Simulation summary

Crystal & Space group & System & Functional & Remark & Result \\
\hline
monoclinic hafnium oxide & - & O-Ti pair (O_i–Ti_Hf), charge state -2, at the O site coordinated by 3 Hf at 2.04–2.14 Å & DFT-r2SCAN & such values missed their lab check & O 1s EB(defective) − EB(pristine) in the initial-state picture for an atom 5.6 Å from the defect centre -0.29 eV \\
quartz (silica) & #154 & H-Sn pair (H_i–Sn_Si), charge state +1 & DFT-r2SCAN & such values missed their lab check & O 1s EB(defective) − EB(pristine) in the initial-state picture for an atom 3.4 Å from the defect centre 0.83 eV; initial-state O 1s core-level binding-energy shift relative to the perfect crystal (single atom 3.5 Å from the defect center, lower value of the 2 inequivalent sites at that distance) 1.12 eV; initial-state chemical shift of the oxygen 1s binding energy, referenced to the perfect lattice, for the atom with the higher value of 2 distinct kinds lying 3.5 Å from the centre of the defect 1.21 eV; O 1s EB(defective) − EB(pristine) in the initial-state picture for an atom 3.7 Å from the defect centre 0.82 eV \\
alpha-alumina & #167 & Pb-on-Al substitution, charge state -1 & DFT-r2SCAN & such values missed their lab check & O 1s binding-energy shift from the defect-free crystal in the initial-state approximation (average of 3 atoms 2.2 Å from the defect center) -1.16 eV; O 1s binding-energy shift from the defect-free crystal in the initial-state approximation (average of 3 atoms 2.5 Å from the defect center) -0.90 eV; O 1s binding-energy shift from the defect-free crystal in the initial-state approximation (average of 3 atoms 3.0 Å from the defect center) -0.14 eV; O 1s binding-energy shift from the defect-free crystal in the initial-state approximation (average of 2 atoms 4.3 Å from the defect center) -0.77 eV \\
monoclinic zirconia & - & Zr self-interstitial, charge state +4 & DFT-r2SCAN & such values missed their lab check & O 1s EB(defective) − EB(pristine) in the initial-state picture for an atom 2.5 Å from the defect centre 0.96 eV; O 1s EB(defective) − EB(pristine) in the initial-state picture for an atom 3.3 Å from the defect centre 0.69 eV; O 1s EB(defective) − EB(pristine) in the initial-state picture for an atom 3.4 Å from the defect centre 0.56 eV; initial-state O 1s core-level binding-energy shift relative to the perfect crystal (single atom 4.0 Å from the defect center, lower value of the 2 inequivalent sites at that distance) 1.05 eV; initial-state chemical shift of the oxygen 1s binding energy, referenced to the perfect lattice, for the atom with the higher value of 2 distinct kinds lying 4.0 Å from the centre of the defect 1.15 eV; O 1s EB(defective) − EB(pristine) in the initial-state picture for an atom 4.4 Å from the defect centre 1.12 eV \\
HfZrO4 & Pc & Al on Hf's site next to Al on Zr's site, polar orthorhombic phase, Hf and Zr in alternate (001) planes, charge -2 & DFT-r2SCAN & such values missed their lab check & initial-state O 1s core-level binding-energy shift relative to the perfect crystal (single atom 3.2 Å from the defect center, lower value of the 2 inequivalent sites at that distance) -0.86 eV; initial-state chemical shift of the oxygen 1s binding energy, referenced to the perfect lattice, for the atom with the higher value of 2 distinct kinds lying 3.2 Å from the centre of the defect -0.56 eV; O 1s EB(defective) − EB(pristine) in the initial-state picture for an atom 3.4 Å from the defect centre -0.41 eV; O 1s EB(defective) − EB(pristine) in the initial-state picture for an atom 3.7 Å from the defect centre -0.42 eV; O 1s EB(defective) − EB(pristine) in the initial-state picture for an atom 3.8 Å from the defect centre -0.55 eV; O 1s binding-energy shift from the defect-free crystal in the initial-state approximation (average of 2 atoms 3.9 Å from the defect center) -0.37 eV \\